Computed values

Q: What does r2SCAN+rVV10 give for SrMo2Si2C in P4/mmm, no. 123?
A: The density of states within about 0.4 eV of the Fermi energy is 0.421 states/eV per atom.

Task: estimate the HSEsol result for substitutional gold on the platinum site (AuPt) (site 3 of 4) in HfPt9Zn2 in P4/mmm, no. 123 (1 in 18).
Answer: density of states within about 0.4 eV of the Fermi energy 0.503 states/eV per atom

Task: estimate the DFT-r2SCAN result for a neutral palladium vacancy (VPd) (site 3 of 5) in CrPd14Ga in P4/mmm, no. 123 (32-atom cell).
Answer: density of states within about 0.4 eV of the Fermi energy 1.190 states/eV per atom, spin polarization near EF 23.59 % and largest atomic spin magnetic moment 3.464 Bohr magnetons

Task: estimate the DFT-r2SCAN result for a neutral Ag interstitial in LaAgGa2Al in I-4m2 (25-atom cell).
Answer: density of states within about 0.4 eV of the Fermi energy 0.245 states/eV per atom

Q: What does DFT-r2SCAN give for Ta4FeP in P4/mcc, no. 124?
A: The density of states within about 0.4 eV of the Fermi energy is 0.746 states/eV per atom.

Task: estimate the DFT-HSE06 result for substitutional indium on the aluminum site (InAl) in Y2Cu4AlGe3 in P-4m2, no. 115 (1 in 4).
Answer: density of states within about 0.4 eV of the Fermi energy 0.265 states/eV per atom

Task: estimate the r2SCAN+SOC result for Hf2Zn3Ga in Pmm2.
Answer: density of states within about 0.4 eV of the Fermi energy 0.405 states/eV per atom

Q: What does DFT-r2SCAN give for HfTi2MoN4 in P2/m, no. 10?
A: The density of states within about 0.4 eV of the Fermi energy is 0.446 states/eV per atom.

Task: estimate the DFT-r2SCAN result for Hf2Cr3Si in P63/mmc, no. 194.
Answer: density of states within about 0.4 eV of the Fermi energy 0.874 states/eV per atom

Task: estimate the DFT-HSE06 result for a neutral silicon vacancy (VSi) (4-fold site) in SrRuSi3 in I4mm, no. 107 (25-atom cell).
Answer: density of states within about 0.4 eV of the Fermi energy 0.417 states/eV per atom

Q: What does DFT-PBEsol give for substitutional gold on the nickel site (AuNi) in LaNiCuGa in R3m, no. 160 (1 in 8)?
A: The density of states within about 0.4 eV of the Fermi energy is 0.703 states/eV per atom.

Q: What does AM05 give for substitutional palladium on the gold site (PdAu) (site 1 of 3) in PtAu3 in Pmm2, no. 25 (1 in 24)?
A: The density of states within about 0.4 eV of the Fermi energy is 0.470 states/eV per atom.

Task: estimate the DFT-r2SCAN result for Ba3Mg2Al7 in C2/m, no. 12.
Answer: density of states within about 0.4 eV of the Fermi energy 0.415 states/eV per atom

Task: estimate the DFT-HSE06 result for substitutional gallium on the gold site (GaAu) in NiAs-type AuSn (25% Ga).
Answer: density of states within about 0.4 eV of the Fermi energy 0.336 states/eV per atom

Task: estimate the DFT-PBEsol result for substitutional lithium on the platinum site (LiPt) in L12 Pt3Ag in Pm-3m, no. 221 (16.7% Li).
Answer: density of states within about 0.4 eV of the Fermi energy 0.675 states/eV per atom

Task: estimate the HSEsol result for BaLa2Se3 in P-3m1, no. 164.
Answer: density of states within about 0.4 eV of the Fermi energy 0.351 states/eV per atom